HfF4(-111), top Hf atom (originally bonded to 6 F) carrying 4 OCH3 (the surface has 4 F fewer), A = 1.78 nm² per surface cell; r²SCAN+rVV10 (remark: a state may be metastable); net Bader charge on the Hf atom: 2.73 e; combined Bader charge of the ligands: -2.46 e; displacement of the Hf atom away from the surface: 0.02 Å; shortest bond length between the Hf atom and the surface: 2.10 Å; residual coordination number of the Hf atom to the surface: 2